- KV$_{3}$O$_{7}$ [C2/m, monoclinic]: r²SCAN+U modulus of elasticity in shear 41 GPa, Young's modulus E 103 GPa
- chalcopyrite ZnSiAs2 [I-42d], (110) surface: r²SCAN surface energy 0.77 J/m²
- Ga2SbAs [I-42d]: r²SCAN+rVV10 modulus of elasticity in shear 41 GPa, Young's modulus E 101 GPa
- FeNi$_{5}$ [C2/m, monoclinic], (310) slab: r²SCAN electron work function 4.93 eV
- Pr$_{2}$Co$_{3}$RuGe$_{4}$ [P-4m2, tetragonal]: r²SCAN formation energy from the elements -0.57 eV per atom
- Si$_{2}$Se [Imma, orthorhombic]: HSE06 theoretical band gap 0.28 eV
- SrIn$_{2}$I$_{8}$ [C2/m, monoclinic], (111) slab: r²SCAN+rVV10 surface energy 0.17 J/m²
- LiHf$_{2}$H$_{6}$ [Immm, orthorhombic]: derived from the RPA on formation and cohesion (on r²SCAN's orbitals) formation energy per hydrogen atom in the random phase approximation -0.623 eV
- cubic MgZrF$_{6}$: HSE06 theoretical band gap 9.15 eV
- zircon-type ScPO4 [I41/amd]: r²SCAN modulus of elasticity in shear 88 GPa, Young's modulus E 226 GPa
- Li$_{4}$Ni$_{3}$Sn$_{3}$Nb$_{2}$O$_{16}$ [Cm, monoclinic]: r²SCAN+U formation energy from the elements -2.14 eV per atom
- Fe3H9S2O15 [P1]: r²SCAN+U+rVV10 cell volume per atom 8.9 Å^3/atom
- NaMn7O12 [Im-3]: r²SCAN maximum local magnetic moment 3.33 μB, saturation magnetisation μ_0M_s 1.56 T, magnitude of the spin polarisation P at the Fermi energy 100 %
- Y$_{12}$Ni$_{6}$Pb [Im-3, cubic], (310) slab: r²SCAN surface energy 1.21 J/m²
- CaNi$_{3}$Al$_{2}$ [P6/mmm, hexagonal]: r²SCAN+rVV10 formation energy from the elements -0.45 eV per atom
- KNiTiS$_{3}$ [P2$_{1}$/m, monoclinic]: r²SCAN theoretical smallest valence-to-conduction band separation at the same k-point 0.38 eV
- anti-ThCr2Si2-type La$_{2}$BiO$_{2}$: r²SCAN cell volume per atom 23.7 Å^3/atom
- ScF$_{3}$ [Pm-3m, cubic], (100) slab: r²SCAN ionization potential (IP) 10.04 eV
- Gd$_{3}$YO$_{6}$ [R-3, rhombohedral]: r²SCAN modulus of elasticity in shear 59 GPa, Young's modulus E 155 GPa
- RhSbTe [P213]: r²SCAN+D4 incompressibility 118 GPa
- Mn$_{2}$Fe$_{3}$Cr(PO$_{4}$)$_{6}$ [P1, triclinic]: HSE06 theoretical band gap 2.02 eV
- orthorhombic ZnSnN$_{2}$ [Pna2$_{1}$, orthorhombic]: HSE06 theoretical smallest valence-to-conduction band separation at the same k-point 1.36 eV
- RaF2 [Fm-3m]: r²SCAN+U ρ 6.72 g/cc [lab value: density = 6.7 g/cm³ (cubic, 298 K)]
- Cd$_{5}$OS$_{4}$ [P2$_{1}$, monoclinic], (10-1) slab: r²SCAN+rVV10 surface energy 0.60 J/m²
- Rb$_{2}$NaAsF$_{6}$ [Fm-3m, cubic]: AFQMC on cohesion (with the RPA's size correction) AFQMC cohesive energy 3.762 eV per atom, correlation share of E$_{coh}$ 39 %
- Mn$_{5}$Ge [P-1, triclinic]: r²SCAN incompressibility 69 GPa
- SrIn2O4 [Pnma]: r²SCAN+rVV10 ρ 6.88 g/cc, energy relative to the most stable decomposition products -80 meV per atom, E$_{coh}$ per atom 4.98 eV per atom
- TiTa$_{2}$B$_{4}$ [Immm, orthorhombic]: r²SCAN formation energy from the elements -0.97 eV per atom
- Ba$_{2}$Sb$_{2}$O$_{7}$ [Imma, orthorhombic]: DD-r²SCANH with spin-orbit coupling minimum direct energy gap less the fundamental gap with the dielectric-dependent hybrid DD-r²SCANH 0.35 eV
- RbSm$_{2}$Ag$_{3}$Se$_{5}$ [Cmcm, orthorhombic]: r²SCAN+rVV10 incompressibility 45 GPa
- SbSeBr [Pnma, orthorhombic]: r²SCAN+rVV10 cell volume per atom 28.9 Å^3/atom
- SrIrF$_{6}$ [R-3, rhombohedral]: r²SCAN (remark: the magnetic order is undecided) net magnetic moment μ 0.12 Bohr magnetons per atom